DFT results

tetragonal Al$_6$MoNb in P4/mmm, no. 123, -1.5% uniaxial strain parallel to [001] | HSEsol | computed band gap: 0.00 eV
tetragonal CuBa$_2$O$_2$ClBr in I4mm, no. 107 | GAM | computed band gap: 0.00 eV
cubic SnAu$_4$Sc in F$\bar{4}$3m, no. 216 | revTPSS | computed band gap: 0.00 eV
2H-WSe$_2$ | HSE06 | computed band gap: 1.49 eV; vs experimental value: band gap = 1.16 eV (single crystal, indirect, photocurrent spectroscopy)
orthorhombic AlPt$_2$Mn in Cmmm, no. 65 | HSE06 (remark: not the ground state) | computed band gap: 0.00 eV
Hg2Zn5S7 in I-4m2 | DD-PBE0 | computed band gap: 1.77 eV
hexagonal Lu$_2$CN$_2$O$_2$ in P6$_3$/mmc, no. 194 | HSE06 | computed band gap: 5.16 eV
rhombohedral PbSrF$_6$ in R$\bar{3}$, no. 148 | PBEsol+D3(BJ) | computed band gap: 3.01 eV
Al2O3 in Pnma | DD-RSH-CAM | computed band gap: 7.75 eV; vs experimental value: Al2O3 (sapphire, R-3c): band gap = 9.0 eV
trigonal Sn$_4$ZrS$_7$Se$_3$ in P3m1, no. 156 | evGW0@PBEsol | computed band gap: 1.36 eV
BaPbTiNbO6 in I4/mmm, at 4.5 GPa | HSE06 | computed band gap: 0.00 eV
Hf2NbMo3 in R-3m | MN12-SX | computed band gap: 0.00 eV
hexagonal Fe$_3$Ge, up-down-up-down spin configuration | mBEEF | computed band gap: 0.00 eV
rhombohedral InTiSc$_2$O$_6$ in R3, no. 146 | LDA | computed band gap: 0.00 eV
orthorhombic Cu$_4$Ni$_3$Ru in Cmm2, no. 35 | HISS | computed band gap: 0.00 eV
tetragonal MoTiNb$_2$ in P4/mmm, no. 123, +1% strain along the [001] axis, no transverse cell relaxation | v2-sregTM | computed band gap: 0.00 eV
WInOBr4 in C2/m | LDA | computed band gap: 0.00 eV
orthorhombic PbCs$_2$Te$_2$ in Ibam, no. 72, under biaxial strain of +2.4% in the (001) plane, other dimensions fixed | B1WC | computed band gap: 2.28 eV
HfZrSnO6 in P3m1 | HSEsol | computed band gap: 4.16 eV
orthorhombic PdBaSb$_2$ in Cmcm, no. 63 | PBEsol | computed band gap: 0.00 eV
rhombohedral Al$_2$Zn$_3$S$_5$Se in R3, no. 146, biaxially strained by +2% in the (0001) plane | HSE06 | computed band gap: 3.23 eV
Ce2MnIr4As3 in P-4m2, no. 115 | PBEsol+SOC (remark: not the ground state) | computed band gap: 0.00 eV
NbMoSe4 in Pmmn | HSE06+D3(BJ) | computed band gap: 0.00 eV
Y2NiZn in P21/m | HSE06 | computed band gap: 0.00 eV
tetragonal RuTi$_8$ in I4/mmm, no. 139, at 12 GPa | SOGGA11 | computed band gap: 0.00 eV
monoclinic SnAlPd$_2$ in P2$_1$/c, no. 14, -0.8% uniaxial strain parallel to [001] | HSE06 | computed band gap: 0.00 eV
Na4AuH3 in Fmmm | r²SCAN50 | computed band gap: 3.76 eV
cubic IrMoTaSc in F$\bar{4}$3m, no. 216 | HSE06 | computed band gap: 0.00 eV
TaCuTe2 in P21/m, no. 11 | r2SCAN | computed band gap: 0.00 eV
Ta4Mn in I4/m | r²SCAN+rVV10 | computed band gap: 0.00 eV
hexagonal Fe$_5$Si in P$\bar{6}$2m, no. 189 | PBEsol+SOC | computed band gap: 0.00 eV
monoclinic Zn$_2$SrK$_2$S$_4$ in C2/m, no. 12 | RS-DDH | computed band gap: 3.86 eV